DFT (PBE) run on Au₂Cu (P3̄m1), neutral vacancy on the Au sublattice (V_{Au}), 27-atom cell, Au-rich finished: defect formation enthalpy ΔHf = 0.66 eV
r²SCAN+D3(BJ)-ATM run on C54 titanium digermanide (Fddd), neutral vacancy on the Ge sublattice (V_{Ge}), 36-atom cell, Ge-rich (remark: doubtful: it includes the strain energy of another functional's geometry) finished: defect formation enthalpy ΔHf = 1.63 eV
DFT (PBE) run on WMoSi₄ (Cmmm), neutral vacancy on the Si sublattice (V_{Si}) (next to 3 Mo, 5 Si and 2 W), 48-atom cell, from the pure elements (remark: doubtful: it includes the strain energy of another functional's geometry) finished: defect formation enthalpy ΔHf = 2.45 eV
MACE-MPA-0 (machine-learned potential) run on HfPdNi₂Ge₂ (P4mm), neutral Ni-on-Hf antisite defect (Ni_{Hf}), 24-atom cell, from the pure elements finished: defect formation enthalpy ΔHf = 1.78 eV